Simulation summary

W3V2Nb2 (#8) by PET-MAD-S 1.6 (machine-learned potential) => ΔE_mix vs. R-3m V4W3 and R-3m Nb4W3 47.05 meV atom⁻¹
W3VNb3 (#8) by mBEEF (remark: doubtful: it includes the strain energy of another functional's geometry) => ΔE_mix vs. R-3m V4W3 and R-3m Nb4W3 21.39 meV atom⁻¹